- BeZn4Se3Te2 in Imm2, orthorhombic, Ga atom occupying a Zn lattice site (site 2 of 4), 1 in 12: r2SCAN substitution energy 1.54 eV
- ordered W1.5Mo1.5Al in Pmm2, orthorhombic, Mn atom occupying a W lattice site (site 1 of 2), 1 in 12: r2SCAN substitution energy 0.86 eV
- ZrSnS2Se2 in P-1, triclinic, Ga atom occupying a Sn lattice site, 1 in 4: MACE-MPA-0+D3(BJ) (machine-learned potential) substitution energy 0.34 eV
- A15 Mo3Al in Pm-3n, cubic, Pb atom occupying a Mo lattice site, 1 in 24: SG4 (remark: doubtful: it includes the strain energy of another functional's geometry) substitution energy 3.67 eV
- Ti2Si3 in P63/mmc, hexagonal, Zr atom occupying a Ti lattice site, 1 in 16: AM05 (remark: doubtful: it includes the strain energy of another functional's geometry) substitution energy -0.24 eV
- Cs2PtF4Cl2 in I4/mmm, tetragonal, Ba atom occupying a Cs lattice site, 1 in 8: r2SCAN (remark: doubtful) substitution energy -2.22 eV
- GaAl5As5Sb in Pm, Sn substituting for As (site 5 of 5), 1 in 20: AM05 (remark: doubtful: it includes the strain energy of another functional's geometry) substitution energy 2.07 eV
- Rb2Ag2SeTe in P-6m2, Pt substituting for Ag (next to 3 Te), 1 in 8: r2SCAN substitution energy 0.48 eV
- ScZrRuIn in P4mm, tetragonal, Hf atom occupying a Sc lattice site, 1 in 8: r2SCAN substitution energy 0.54 eV
- Ta2Ru in P-3m1, Os substituting for Ru, 1 in 12: PET-OMat-S (machine-learned potential) substitution energy -0.11 eV
- MgMnIn4Se8 in R3m, rhombohedral, Bi atom occupying a Se lattice site (next to 3 In and 1 Mg), 1 in 16: BLYP (remark: not the ground state; doubtful: it includes the strain energy of another functional's geometry) substitution energy 2.03 eV
- Ca4Sn2N in I41/amd, tetragonal, P atom occupying a N lattice site, 1 in 4: PBEsol substitution energy 0.93 eV
- ordered Mg1.5Zn0.5SnO3 in Pm, monoclinic, F atom occupying an O lattice site (next to 1 Mg and 3 Sn), 1 in 24: r2SCAN+D3(BJ) substitution energy 0.20 eV
- Sn2Si9C in P3m1, Ga substituting for Si (site 6 of 9), 1 in 27: MACE-MPA-0 (machine-learned potential) substitution energy 0.31 eV
- Ca3Pt4Si2 in C2/m, monoclinic, As atom occupying a Si lattice site, 1 in 6: HSE06 substitution energy 0.03 eV
- CsHg in P-1, triclinic, Al atom occupying a Hg lattice site (7-fold site), 1 in 16: PBEsol substitution energy 1.10 eV
- VIr2Al8 in Immm, orthorhombic, Ge atom occupying an Al lattice site (next to 7 Al, 3 Ir and 1 V), 1 in 32: PBEsol substitution energy 0.67 eV
- InGaAlAs3 in C2, Sb substituting for As (next to 1 Al, 1 Ga and 2 In), 1 in 18: N12 (remark: doubtful: it includes the strain energy of another functional's geometry) substitution energy 0.63 eV
- Ca2CuGe2 in C2/m, monoclinic, Ta atom occupying a Ca lattice site (11-fold site), 1 in 12: BEEF-vdW (remark: doubtful: it includes the strain energy of another functional's geometry) substitution energy 2.47 eV
- spinel Ni2GeO4, Rh atom occupying a Ni lattice site, 1 in 8: r2SCAN substitution energy 2.57 eV
- ordered KTe0.5Se1.5 in P21/c, monoclinic, Sb atom occupying a Se lattice site (site 3 of 3), 1 in 12: PBEsol (remark: doubtful) substitution energy 0.59 eV
- Ti3Mo3PtAl in R3, rhombohedral, Ga atom occupying an Al lattice site, 1 in 4: PET-OMAD-S (machine-learned potential) substitution energy -0.08 eV
- HfNb2Mo3 in P4/mmm, tetragonal, Ta atom occupying a Nb lattice site, 1 in 8: r2SCAN+SOC (remark: doubtful: it includes the strain energy of another functional's geometry) substitution energy -0.11 eV
- ordered InP0.5As0.5 in R3m, rhombohedral, S atom occupying a P lattice site (site 1 of 4), 1 in 12: PBEsol (remark: doubtful: it relaxed to a cell whose proportions differ from the given one's by over 8%) substitution energy -0.02 eV
- Mg2ZnGa9 in P4/mmm, Al substituting for Ga (site 3 of 4), 1 in 18: PBEsol substitution energy 0.15 eV
- Ti2AlC MAX phase in P63/mmc, hexagonal, F atom occupying a C lattice site, 1 in 8: PET-MAD-S 1.6 (machine-learned potential) substitution energy -1.22 eV
- NbMo3Se6Te2 in P3m1, trigonal, I atom occupying a Te lattice site (site 1 of 2), 1 in 8: optB88-vdW (remark: doubtful: it includes the strain energy of another functional's geometry) substitution energy 0.61 eV
- Mg3Pt4Zn in C2/m, In substituting for Zn, 1 in 4: PBEsol substitution energy 0.12 eV
- Pb3Zr2TiO9 in Cm, monoclinic, Ag atom occupying a Pb lattice site (7-fold site), 1 in 9: r2SCAN+rVV10 substitution energy 3.62 eV
- In3Ga4PAs6 in Cm, monoclinic, Si atom occupying a Ga lattice site (site 3 of 4), 1 in 12: PBEsol (remark: doubtful) substitution energy 1.13 eV
- ScGe2 in C2/c, monoclinic, Zr atom occupying a Sc lattice site, 1 in 10: SevenNet-0 (machine-learned potential) substitution energy -0.06 eV
- stannite Cu2HgSnSe4, Pd atom occupying a Cu lattice site, 1 in 8: r2SCAN+D3(BJ)-ATM+SOC substitution energy 0.74 eV